First-principles data

full-Heusler MnCo<sub>2</sub>As, (331) face by r2SCAN => surface energy 1.73 J/m2
AlPO4 in P-43m, (210) surface by r2SCAN (remark: may be polar) => surface energy 2.56 J/m2
Fe<sub>7</sub>Al in Im-3m, no. 229, (310) face by r2SCAN => surface energy 2.48 J/m2
Ba2Mn2O5 in C2, (10-1) surface by r2SCAN => surface energy 1.00 J/m2
Mg3VCoNi in F-43m, (111) surface by r2SCAN => surface energy 1.36 J/m2
Fe3RhGe4 in R3, (3-1-21) surface by r2SCAN => surface energy 1.18 J/m2
CsCl-type HfN, (221) face, another cut by r2SCAN (remark: perhaps lowered by a distortion) => surface energy 0.09 J/m2
HfTi<sub>2</sub>O<sub>6</sub> in C2/m, no. 12, (110) face by r2SCAN (remark: perhaps lowered by a distortion) => surface energy 0.91 J/m2
KTi22N22 in P4/mmm, (001) surface by r2SCAN => surface energy 0.16 J/m2
Ti<sub>4</sub>Mn<sub>2</sub>N in Fd-3m, no. 227, (110) face by r2SCAN => surface energy 2.09 J/m2
W2MnB4 in Immm, (015) surface by r2SCAN => surface energy 2.11 J/m2
Sc<sub>2</sub>Te<sub>3</sub> in Fddd, no. 70, (100) face by r2SCAN => surface energy 0.37 J/m2